Simulation summary

| Crystal | Theory | Remark | Result |
|---|---|---|---|
| Mo(NH2)(PF3)2 adsorbate on the mixed molybdenum/nitrogen termination of beta-Mo2N(001) | rev-vdW-DF2 | some starts fell apart, so it may be short-lived | Mo–N bond length in the adsorbate 2.18 angstrom |
| Mo(CO)(NO) adsorbed on Mo(321) | rev-vdW-DF2 | some starts fell apart, so it may be short-lived | Mo–N bond length in the adsorbate 2.02 angstrom; N–O bond length in the adsorbate 1.42 angstrom |